Computed values

Co3MnLu2 [R-3m] / r2SCAN / site magnetic moment (max.): 3.26 μB / spontaneous magnetization: 0.84 T / Fermi-level spin polarization magnitude: 33 % / energy gain of the FM state over the most stable alternative spin configuration: 93 meV per magnetic atom
Cs2CrO3 [Cmce] / r2SCAN+U / site magnetic moment (max.): 1.41 μB / spontaneous magnetization: 0.00 T / energy gain of the FM state over the most stable alternative spin configuration: -45 meV per magnetic atom
GaAuNa4 [I4/mcm] / r2SCAN+rVV10 / theoretical density: 3.91 g/cm3 / formation energy ΔEcp relative to the most competing phases: 97 meV atom⁻¹ / cohesive energy: 1.98 eV per atom / electronic density of states at the Fermi level N(EF): 0.36 per eV per atom
La2Ni3O9 [R-3m] / r2SCAN+U / heat of formation: -1.75 eV per atom
RbHBrF [Ima2] / r2SCAN / volume per atom: 24.8 A^3/atom
Zr2NH [P3m1] / PBE / theoretical density: 6.50 g/cm3 / formation energy ΔEcp relative to the most competing phases: -44 meV atom⁻¹ / cohesive energy: 6.15 eV per atom / electronic density of states at the Fermi level N(EF): 0.21 per eV per atom
ZnBaGe2Se6 [P3_1], no spin / HSEsol / calculated band gap: 2.28 eV
NaSiBO4 [P-3] / r2SCAN+U / heat of formation: -2.77 eV per atom